Calculated properties

| crystal | symmetry | system | method | remark | result |
|---|---|---|---|---|---|
| orthorhombic PbAl2ZrO6 | #38 | - | DFT-r2SCAN | - | average electron effective mass 2.26 m₀ |
| CBr3F3Ge | C2/m | at 4 GPa | rVV10 | - | average electron effective mass 1.35 m₀ |
| orthorhombic ZrTe5 | #63 | -3% (001) biaxial strain | SCAN+rVV10 | - | V/N 32 Å³ per atom |
| Y2ScZn6Al6 | Fmmm | - | DFT-PBEsol | - | bulk elastic modulus 90 GPa |
| orthorhombic LiNi2 | #74 | - | HSE12s | - | magnetic moment 0.6 μB/atom |
| monoclinic Si3GeC4 | #8 | ordered Cm structure with 38% unlike-atom pairs | HSE12 | doubtful: it includes the strain energy of another functional's geometry | energy difference ΔE with respect to the Cm arrangement having 42% dissimilar-atom pairs -2.565 meV atom⁻¹ |
| monoclinic CoCu2Al4 | #12 | +1% (001) biaxial strain | EAM (force field) | doubtful: it relaxed to a cell whose proportions differ from the given one's by over 8% | V/N 15 Å³ per atom |
| tetragonal LaFe2CoC | #123 | - | DFT-PBEsol | - | V/N 12 Å³ per atom |
| orthorhombic AuPd4NiSn2 | #38 | - | DFT (LDA) | - | electronic DOS in a window of about ±0.2 eV centered on the Fermi energy 0.457 states/eV per atom |
| hexagonal ZrTe2 | #186 | +3.6% axial strain along [11-20] at fixed cross-section | r2SCAN+D3(BJ) | doubtful: the cell may not be fully relaxed | minimum distance from Zr to its nearest neighbors 2.903 Å; maximum first-shell Zr–neighbour separation r_max 2.932 Å |
| RuBi4Br2 | I4/m | - | HSE06+D3(BJ) | doubtful: the cell's symmetry or starting geometry may have kept it from a lower structure | calculated band gap 1.2 eV |
| monoclinic Mg2Au3Ag4 | #12 | at 5 GPa | revTPSS | - | electronic DOS in a window of about ±0.2 eV centered on the Fermi energy 0.236 states/eV per atom |
| monoclinic RhMn3Ag2 | #6 | - | optB88-vdW | - | magnetic moment 0.6 μB/atom |
| trigonal HfWVTe6 | #156 | - | DFT (LDA) | - | magnetic moment 0.1 μB/atom |
| trigonal SnPb2Se3 | #164 | - | DFT-PBEsol | - | elastic stiffness constant C44 49.09 GPa; polycrystalline Poisson's ratio ν (Hill average) 0.260; aggregate compressional wave velocity V_P 3.519 km/s; shear sound speed (polycrystalline) 2.005 km/s; Debye temperature Θ_D from the average sound velocity 219.2 K |
| Co5Ag3 | P3m1 | no spin | vdW-DF | doubtful: it includes the strain energy of another functional's geometry | ΔE vs. the FM-initialized calculation 329.3 meV per Co atom |
| cubic perovskite RbCdF3 | - | - | r2SCAN+rVV10 | - | formation energy -2.7 eV/atom |
| Ba2In3GaO8 | P3 | - | SG4 | - | hole effective mass (harmonic mean over directions) 0.895 m₀ |
| cubic Sr2AlNbO6 | #225 | - | DFT-r2SCAN | - | formation energy -3.3 eV/atom |
| rhombohedral UCaO4 | - | - | DFT-r2SCAN | - | lowest Γ-point phonon frequency excluding acoustic modes (imaginary reported as negative) 161.3 cm⁻¹; average high-frequency dielectric constant 5.633; long-wavelength index of refraction (isotropic average) 2.373; birefringence n_∥ − n_⊥ relative to the optic axis -0.307 |
| trigonal Hg4STe3 | #156 | - | DFT-PBEsol | - | elastic stiffness constant C44 10.94 GPa; polycrystalline Poisson's ratio ν (Hill average) 0.370; aggregate compressional wave velocity V_P 2.794 km/s; shear sound speed (polycrystalline) 1.270 km/s; Debye temperature Θ_D from the average sound velocity 133.7 K |
| monoclinic Nb10Mo | #12 | at 6 GPa | DFT-HSE06 | - | calculated band gap 0.0 eV |
| rock-salt HgS | Fm-3m | - | PBEsol+D3(BJ) | - | electronic DOS in a window of about ±0.2 eV centered on the Fermi energy 0.453 states/eV per atom; average Fermi velocity 6.177 10⁵ m/s |
| trigonal SnSi5Ge6 | #156 | - | PET-OMat-S (machine-learned potential) | - | bulk elastic modulus 65 GPa |